First-principles data

| Crystal | Space group | Case | Method | Formation energy E_f [eV] |
|---|---|---|---|---|
| NbMo3C2N2 | P-6m2, hexagonal | neutral C-on-N antisite, 32-atom cell, from the pure elements | DFT-PBEsol | 1.62 |